Compound  Symmetry  System  Functional  Remark  Result
hexagonal GaN  -  P–Cd complex (P_N–Cd_Ga), lowest-energy configuration for each charge state  DFT-r2SCAN  not checked against measurements  lowest principal value of the elastic dipole (positive if it expands the crystal) (charge 0) 19.3 eV; middle principal value of the elastic dipole (positive if it expands the crystal) (charge 0) 28.6 eV; highest principal value of the elastic dipole (positive if it expands the crystal) (charge 0) 29.7 eV
rhombohedral perovskite LaAlO3  -  Sc atom occupying an Al lattice site, lowest-energy configuration for each charge state  DFT-HSE06  rough, as the host's stress is far from linear; not checked against measurements  lowest principal value of the elastic dipole (positive if it expands the crystal) (charge 0) 14.3 eV; middle principal value of the elastic dipole (positive if it expands the crystal) (charge 0) 16.5 eV; highest principal value of the elastic dipole (positive if it expands the crystal) (charge 0) 16.5 eV
monoclinic HfO2  -  Nb–In complex (Nb_Hf–In_Hf), lowest-energy configuration for each charge state  DFT-HSE06  the supercell may bias an open shell's anisotropy; not checked against measurements  lowest principal value of the elastic dipole (positive if it expands the crystal) (charge -1, Fermi level at the valence band top) 0.1 eV; middle principal value of the elastic dipole (positive if it expands the crystal) (charge -1, Fermi level at the valence band top) 1.7 eV; highest principal value of the elastic dipole (positive if it expands the crystal) (charge -1, Fermi level at the valence band top) 5.0 eV
diamond cubic Si  Fd-3m  Sn on Si's site next to Zn on Si's site, in its lowest form at each charge  DFT-r2SCAN  the spin is unsure  lowest principal value of the elastic dipole (positive if it expands the crystal) (charge 0) -3.5 eV; middle principal value of the elastic dipole (positive if it expands the crystal) (charge 0) 12.7 eV; highest principal value of the elastic dipole (positive if it expands the crystal) (charge 0) 12.7 eV
zinc-blende GaAs  F-43m  N on As's site next to Si on Ga's site, in its lowest form at each charge  DFT-HSE06  -  lowest principal value of the elastic dipole (positive if it expands the crystal) (charge -1, Fermi level at the valence band top) -20.2 eV; middle principal value of the elastic dipole (positive if it expands the crystal) (charge -1, Fermi level at the valence band top) -15.6 eV; highest principal value of the elastic dipole (positive if it expands the crystal) (charge -1, Fermi level at the valence band top) 1.4 eV
monoclinic ZrO2  P21/c  Nb–N complex (Nb_Zr–N_O), lowest-energy configuration for each charge state  DFT-HSE06  the supercell may bias an open shell's anisotropy; not checked against measurements  lowest principal value of the elastic dipole (positive if it expands the crystal) (charge -1, Fermi level at the valence band top) -2.0 eV; middle principal value of the elastic dipole (positive if it expands the crystal) (charge -1, Fermi level at the valence band top) -2.0 eV; highest principal value of the elastic dipole (positive if it expands the crystal) (charge -1, Fermi level at the valence band top) 2.3 eV
α-Al2O3  R-3c  C on Al's site next to interstitial H, in its lowest form at each charge  DD-r2SCAN  depends on the cell's size; not checked against measurements  lowest principal value of the elastic dipole (positive if it expands the crystal) (charge +2, Fermi level at the valence band top) -2.7 eV; middle principal value of the elastic dipole (positive if it expands the crystal) (charge +2, Fermi level at the valence band top) 0.8 eV; highest principal value of the elastic dipole (positive if it expands the crystal) (charge +2, Fermi level at the valence band top) 34.1 eV